First-principles data

DFT-PBEsol run on HfTiGe2 (space group P21/m) finished: total DOS at the Fermi energy = 0.193 states/eV per atom
DFT-PBEsol run on Sr2RuZrO6 (space group I4/m) finished: density = 6.002 g cm⁻³, mean nearest-neighbor separation = 2.111 Å, unit-cell parameter a = 5.636 Å, c-axis length = 8.075 Å, Zr-site bond length averaged over the 6 nearest neighbours = 2.065 Å
DFT-PBE run on hexagonal molybdenum phosphide, external pressure of 4.5 GPa finished: ρλ perpendicular to the c-axis = 12.61 10⁻¹⁶ Ω m², ρ_0λ along c = 8.985 10⁻¹⁶ Ω m²
PET-OMAD-S+D3(BJ) (machine-learned potential) run on trigonal Ga3InSSe3 (space group P3m1), (0001) biaxial strain, ε = +1.5% finished: E_strain = 3.446 meV/atom, avg. in-plane stress (+ = tension) = 1.564 GPa